Calculations on the reaction Ge-Ge + NH3 → Ge-NH2 + H-Ge of one molecule with one Ge-Ge bond in GeSe glass (for a typical Ge–Ge bond of 2.64 Å, with 2 Se and 1 Ge neighbors on the attacked atom and 2 Se and 2 Ge on the leaving atom, whose other bonds make angles of 109°, 111° and 131° with this bond) with r2SCAN+rVV10 (remark: barely checked against measurements; a learned potential made the glass; other bonds change too; probably about 0.2 eV too low, to judge by coupled cluster on molecules) yield an energy barrier relative to the most stable pre-reaction complex at the bond of 1.93 eV.

Calculations on a T-phase (P42/nmc) Hf0.5Zr0.5O2 (001) film with 6 layers of metal ions and vacuum on both sides (indices defined for lattice constants 3.6, 3.6, 5.2 Å, hafnium and zirconium occupying alternate planes, double-sided adsorption with 2 HCl per side in a 26 Å² cell) with HSE06 on r2SCAN+rVV10 geometries (remark: not checked against measurements; the bare film is only metastable; sensitive to the arrangement of H) yield an IE shift vs. bare film (from bulk E_v, avg. of both faces) of 1.03 eV.

With LAK on r2SCAN geometries, we obtain for an O atom (bonded to 4 Zn; 2.70 Å from the defect) at an O vacancy holding one H (charge +1; as H on metal; the missing O was bonded to 1 Ga and 3 Zn; nearest metals Ga at 1.7 Å, Zn at 2.2 Å, Zn at 2.3 Å, Zn at 2.6 Å and Zn at 3.4 Å) in amorphous gallium zinc oxide with an atomic Ga:Zn ratio of 1:2 (remark: such values missed their lab check; a learned potential made the glass) a ¹⁷O quadrupole coupling C_Q (eQV_zz/h) of 1.27 MHz.

Calculations on an O-vacancy–N complex near the interface of SiO2 on the basal polar faces of 4H-SiC (0.9 Å into the amorphous SiO2 from interface 1, the Si face (0001) of 4H-SiC against SiO2) with r²SCAN (remark: one site in one model; the same calculation in HSE06 missed its lab check) yield an E(0/-1) − E_V in terms of the 4H-SiC valence band edge of 0.70 eV.

Calculations on gaseous CuH(acac) (name: (acetylacetonato)hydridocopper) with G0W0@ωB97X-D3(BJ)//ωB97X-D3(BJ) (remark: not checked against measurements) yield an E_B of occupied level 25 (numbered from the HOMO, degenerate levels grouped) of 15.2 eV, an E_B of occupied level 26 (numbered from the HOMO, degenerate levels grouped) of 15.5 eV, an E_B of occupied level 27 (numbered from the HOMO, degenerate levels grouped) of 16.5 eV, an E_B of occupied level 28 (numbered from the HOMO, degenerate levels grouped) of 16.7 eV, an E_B of occupied level 29 (numbered from the HOMO, degenerate levels grouped) of 17.0 eV and an E_B of occupied level 30 (numbered from the HOMO, degenerate levels grouped) of 18.1 eV.

Calculations on gaseous RuCl2I2 with ωB97M-V//ωB97X-D3(BJ) (remark: a ground state's spin is unsure) yield an E_T − E_S of 10.5 kJ mol⁻¹ and an energy of the quintet relative to the singlet of 30.4 kJ/mol.

Calculations on the gas-phase dissociative ionization e⁻ + MnCp(CO)2(NCMe) → Mn(CO)2(NCMe)⁺ (rearranged) + Cp + 2 e⁻ (NCMe: acetonitrile) with r2SCAN-D4//ωB97X-D3(BJ) (remark: not checked against measurements; the double hybrid and the other functionals disagree) yield a thermodynamic energy threshold E_thr at 0 K of 10.05 eV.

With HSE, we obtain for Sc at the Al position paired with Ti at the Al position (Sc_Al–Ti_Al) in wurtzite aluminium nitride (charge 0, spin 1/2, about Cs symmetry, nucleus: Al with 4 N at 1.87 to 1.89 Å, 3.23 Å from the atom with the most spin, mean of 2 alike) (remark: the isotropic part lacks core polarization) a ²⁷Al isotropic hyperfine coupling constant of 3.59 MHz and a b(²⁷Al) = (A_∥ − A_iso)/2 of 0.57 MHz.

With r²SCAN, we obtain for Pd diffusing by the vacancy mechanism in zirconium disilicide in Cmcm (substitutional on the Si site, bound to V_Si, lattice parameters c < a < b) a Bader charge on Pd at the saddle point of -0.71 e, a local magnetic moment on Pd in the transition state of 0 μ_B, a relaxation volume at the saddle point of 0.5 Å^3, a shortest Pd–Si separation in the transition-state geometry of 2.49 Å and a shortest Pd–Zr separation in the transition-state geometry of 2.73 Å.

Calculations on N* on Mo(110) precovered with 1.7 PhEt/nm² (1.75 nm² cell, PhEt: ethylbenzene) with RPBE//rev-vdW-DF2 (remark: the same calculation in rev-vdW-DF2 missed its lab check on clean surfaces; the search may have missed a lower arrangement of the layer) yield a reaction energy of formation from gaseous NH3 and gaseous H2 of -0.63 eV.

Calculations on a single In adatom on bare θ-TaN(0001), ending in Ta with transition-state theory on RPBE with rev-vdW-DF2's prefactor (remark: the same calculation in r2SCAN+rVV10 missed its lab check on barriers; only a scale, as the barrier is under 3 kT) yield an adatom hop rate per path along the easy diffusion direction at 25 °C of 1e+11 s⁻¹, an adatom hop rate per path along the easy diffusion direction at 100 °C of 1.7e+11 s⁻¹, an adatom hop rate per path along the easy diffusion direction at 250 °C of 3.1e+11 s⁻¹ and an adatom hop rate per path along the easy diffusion direction at 400 °C of 4.3e+11 s⁻¹.

Calculations on a Ga atom (bonded to 4 O; 3.70 Å from the defect) at an O vacancy (charge +2; the missing O was bonded to 2 Ga and 1 Zn; nearest metals Zn at 2.6 Å, Ga at 2.9 Å, Ga at 3.0 Å, Zn at 3.1 Å and Zn at 3.2 Å) in amorphous mixed oxide of indium, gallium and zinc in the atomic proportions 1:1:2 with r²SCAN (remark: not checked against measurements; a learned potential made the glass; includes a lasting rearrangement of the glass; without the cell's charged background, about 0.2 eV higher per unit of positive charge; with the core hole its sign may differ) yield an initial-state Ga 1s core-level binding energy shift relative to the Ga average in the defect-free film of 0.08 eV and an initial-state gallium 1s core-electron binding energy minus that of the same atom without the defect of 0.15 eV.